First-principles data

Within HISS, an O dangling bond (backed by one Si) near the interface of SiO2 on 3C-SiC(001) (3.6 angstroms inside the SiO$_2$ (amorphous) from interface 1) (remark: one site in one model; shallow levels aren't counted; its depth differs with its charge) is found to have a stable charge with the Fermi level at the VBM of 3C-SiC of 0.00 e and a stable charge with the Fermi level at the CBM of 3C-SiC of -1 e.